near-interfacial V_O in an amorphous HfO<sub>2</sub>/InGaZn<sub>4</sub>O<sub>7</sub> bilayer, both layers amorphous, d = 5.1 Å from interface 2 into a-InGaZn<sub>4</sub>O<sub>7</sub>, first shell 2 Ga / 2 Zn / HISS (remark: one site in one model; one charge is only metastable; the glass itself may hold the carrier; the defect moves or rebonds away from this site; a lower structure may be missing; the same calculation in HSE06 missed its lab check) / thermodynamic charge-state transition energy (+2/0) measured from the valence band top of amorphous InGaZn<sub>4</sub>O<sub>7</sub> 3.74 eV
near-interfacial V_O in an amorphous Al<sub>2</sub>O<sub>3</sub>/InGaZn<sub>4</sub>O<sub>7</sub> bilayer, both layers amorphous, site in the amorphous InGaZn<sub>4</sub>O<sub>7</sub> film, 6.4 Å off interface 1, bonds to 1 gallium, 1 indium and 2 zinc / HSE06 (remark: one site in one model; a metastable level; the glass itself may hold the carrier; not converged with the cell's size; a lower structure may be missing; this method missed its lab check) / thermodynamic charge-state transition energy (+2/+1) measured from the valence band top of amorphous InGaZn<sub>4</sub>O<sub>7</sub> 2.41 eV / E<sub>c</sub> − E(+2/+1), amorphous InGaZn<sub>4</sub>O<sub>7</sub> 0.06 eV / thermodynamic charge-state transition energy (+2/+1) measured from the valence band top of amorphous Al<sub>2</sub>O<sub>3</sub> 2.09 eV / E<sub>c</sub> − E(+2/+1), amorphous Al<sub>2</sub>O<sub>3</sub> 3.35 eV